Computed values

cubic La₂CrGa₆ [Fm3̄m, No. 225], neutral gallium-on-chromium antisite, 36-site supercell by HSE06 hybrid DFT (remark: not the ground state) -> mean density of states in a window of roughly ±0.4 eV centred on E_F 0.281 states/eV per atom, spin polarisation in the vicinity of the Fermi level -3.32 %, maximum site-projected spin moment 3.047 Bohr magnetons
tetragonal Nb₃Cu [P4/nmm, No. 129] by HSE06 hybrid DFT -> mean density of states in a window of roughly ±0.4 eV centred on E_F 0.690 states/eV per atom
tetragonal Ag₂Zn₅Al [I4/mmm, No. 139], neutral silver-site vacancy, 32-site supercell by r²SCAN+SOC -> mean density of states in a window of roughly ±0.4 eV centred on E_F 0.279 states/eV per atom
orthorhombic Ru₅AuGa₆ [Immm, No. 71], neutral gold-on-ruthenium antisite (site 2 of 3), 24-site supercell by rev-vdW-DF2 -> mean density of states in a window of roughly ±0.4 eV centred on E_F 0.277 states/eV per atom
Ta3NbV [C2/m] by DFT-LDA -> mean density of states in a window of roughly ±0.4 eV centred on E_F 1.422 states/eV per atom
Ta3NbV2C6 [P4mm] by r2SCAN meta-GGA -> mean density of states in a window of roughly ±0.4 eV centred on E_F 0.440 states/eV per atom
D0c Pt₃Al, aluminum-site antimony, 1/8 substitution by DFT-LDA -> mean density of states in a window of roughly ±0.4 eV centred on E_F 0.486 states/eV per atom
hexagonal Ba₃ZrRu₂O₉ [P6₃/mmc, No. 194], ruthenium-site tin, 1/4 substitution by DFT-LDA -> mean density of states in a window of roughly ±0.4 eV centred on E_F 0.444 states/eV per atom